Calculated properties

At the DFT-r2SCAN level, Mg3Pd2In in P4/mmm shows an average Bader volume of Mg of 6.1 Å³, an average Bader volume of Pd of 28.2 Å³ and an average Bader volume of In of 32.7 Å³.
According to DFT-r2SCAN, La4Cu3Si in Pmm2 has an average Bader volume of La of 26.9 Å³, an average Bader volume of Cu of 23.1 Å³ and an average Bader volume of Si of 27.0 Å³.